HSE06+D3 predicts that a nanosheet of H2P2ZrO6 (space group P-3) (2-layer slab) has an electron effective mass of 0.81 m₀.
GFN1-xTB (tight binding) predicts that HgCdAg4Br8 (space group Amm2) has an electron effective mass of 0.73 m₀.